Computed values

[r²SCAN] VCoSi (P63mc), Zr substituting for V, 1 in 12: ΔE_sub = -0.31 eV